DFT results

Q: What does LAK give for chalcopyrite CuGaTe2 (I-42d)?
A: The electron effective mass m* is 0.09 mₑ.

Q: What does PW91 give for rock-salt LiCl (Fm-3m)?
A: The electron effective mass m* is 0.47 mₑ.

Task: estimate the r²SCAN result for trigonal TiSiC₂ (No. 156) (+2.25% [112̄0] uniaxial strain, lateral dimensions fixed) (remark: doubtful: the k-points may have missed a band edge, or a crossing of bands).
Answer: electron effective mass m* 0.32 mₑ

Task: estimate the SCAN result for zinc-blende GaP (F-43m) (on the lattice of AlP).
Answer: electron effective mass m* 0.30 mₑ
When unstrained GaP (F-43m) is measured, the electron mass is 0.35 m_e (298 K).